DFT results

HSE06 (partly with r²SCAN force constants) + T-matrix and Boltzmann transport gives a chromium atom occupying a gallium lattice site in wurtzite gallium mononitride (defect charge +1, spin moment 2 μ_B, concentration 1·10²⁰ cm⁻³, RTA solution at T = 300 K, neglecting scattering by free electrons and holes) (remark: the same calculation in r2SCAN missed its lab check on dopants that give free carriers; the defect's scattering is probably a little low; leaves out scattering by the defect's spin or reorientation; the change in the bonds probably reaches beyond the atoms calculated; from a small supercell, whose images affect the defect strongly) a phonon frequency (below which 50% of the heat is carried) of 2.7 THz and a phonon mean free path (below which 50% of the heat is carried) of 610 nm.
LAK on r²SCAN geometries gives an O atom (bonded to 1 In and 2 Zn; 2.81 Å from the defect) at an O vacancy (charge +2; the missing O was bonded to 3 In; nearest metals In at 2.4 Å, In at 2.6 Å, In at 2.9 Å, Zn at 3.1 Å and In at 4.0 Å) in InGaZnO₄ in a low-density amorphous state at 4.75 g/cm³ (remark: such values missed their lab check; a learned potential made the glass) a quadrupole coupling C_Q of ¹⁷O of 6.21 MHz.